First-principles data

Crystal; Case; Functional; Remark; Result
reaction Mo((CH3)3CN)2(N(CH3)2)2* → Mo((CH3)3CN)2(N(CH3)2)* + N(CH3)2* on Mo(110) precovered with 2.3 (CH3)3CN per nm²; 1.75 nm² cell; RPBE//rev-vdW-DF2; the reactant is unbound in this method, so this means little; activation barrier from the adsorbed reactant 0.66 eV
reaction AlCpI2* → AlCpI* + I* on Al/Co-terminated CoAl(110); -; rev-vdW-DF2; "this method missed its lab check; a bond is so stretched that an adsorbate may be little more than its pieces; an adsorbate's ring lies on the surface, and has nearly left its metal; close to its periodic image, so may depend on the cell's size"; activation barrier from the adsorbed reactant 0.43 eV
reaction SiHCl₃* → SiHCl₂* + Cl* on Si-terminated Mo₃Si(110) precovered with 3.0 CO per nm²; 1.35 nm² cell; RPBE//rev-vdW-DF2; "DFT didn't follow the whole path; the reactant is unbound in this method, so this means little"; activation barrier from the adsorbed reactant 0.26 eV
reaction Ru(chd)(CO)3* → Ru(chd)(CO)2* + CO* on Al-terminated RuAl(100) precovered with 16.1 H per nm²; 1.61 nm² cell, chd: 1,3-cyclohexadiene; rev-vdW-DF2; "this method missed its lab check on clean surfaces' barriers; the saddle has no imaginary mode on a rigid slab; the saddle is mainly another motion than the bond's breaking"; "activation barrier from the adsorbed reactant 0.25 eV; energy of the transition state relative to the gas-phase reactant -1.83 eV; energy of the transition state less that on the clean surface, both relative to the gas -0.91 eV"
N(CH₃)₂* dissociation to CH₃NCH₂* + H* on the Ti₅Si₃(0001) surface exposing both Si and Ti; -; optB88-vdW//rev-vdW-DF2; "the same calculation in rev-vdW-DF2 missed its lab check; the program warned about an electronic state; the saddle has no imaginary mode on a rigid slab; the saddle is mainly another motion than the bond's breaking"; activation barrier from the adsorbed reactant 0.80 eV
H abstraction from adsorbed Ru(acac)2(CO)₂, giving Ru(CH₃C(O)CHC(CH₂)O)(acac)(CO)₂* and H*, on ruthenium(0001) bearing a NH precoverage of 5.7 nm⁻²; 1.59 nm² cell, acac: acetylacetonate; RPBE//rev-vdW-DF2; the reactant is unbound in this method, so this means little; activation barrier from the adsorbed reactant 0.32 eV
SiF₃* dissociation to SiF₂* + F* on the CoSi₂(110) surface exposing both Co and Si; -; RPBE//rev-vdW-DF2; -; activation barrier from the adsorbed reactant 0.56 eV
the reaction Al(hfac)(CH3)* → Al(CH3)* + hfac* on Rh(100); hfac: hexafluoroacetylacetonate; r2SCAN+rVV10//rev-vdW-DF2; the same calculation in rev-vdW-DF2 missed its lab check; activation barrier from the adsorbed reactant 1.21 eV
dissociation of adsorbed CoH(PF₃)₄ into adsorbed Co(PF₃)₄ and H on Co/Si-terminated CoSi(100) with 5.1 preadsorbed P atoms per nm²; 1.56 nm² cell; rev-vdW-DF2; this method missed its lab check on clean surfaces' barriers; "activation barrier from the adsorbed reactant 0.95 eV; energy of the transition state relative to the gas-phase reactant 0.39 eV"
splitting of surface-bound AlH₂(Me-amd) into AlH₂ and Me-amd adsorbates on the (0001) face of cobalt; Me-amd: N,N'-dimethylacetamidinate; optB88-vdW//rev-vdW-DF2; "the same calculation in rev-vdW-DF2 missed its lab check; only an estimate, as no saddle converged; a reactant or product has no intact minimum; further bonds break past the saddle"; "activation barrier from the adsorbed reactant 1.49 eV; energy of the transition state relative to the gas-phase reactant -0.79 eV"
H atom transfer from adsorbed CH₃C to the Al-terminated Ni₂Al₃(10-11) surface, leaving CH₂C*; -; RPBE//rev-vdW-DF2; -; activation barrier from the adsorbed reactant 1.38 eV
Hf(NH₃)I₃* dissociation to Hf(NH₃)I₂* + I* on the HfN(100) surface exposing both Hf and N; -; RPBE//rev-vdW-DF2; -; activation barrier from the adsorbed reactant 0.18 eV